P on Si's site in 4H-SiC [P63mc] (4H polytype, quasi-cubic (k) Si site, charge +1) was studied in HSE06, where its separation between the phosphorus atom and each of its 4 nearest carbon atoms equals 1.81 Å and its P–C bond-stretching force constant (4 nearest C neighbours) equals 10.9 eV/Å².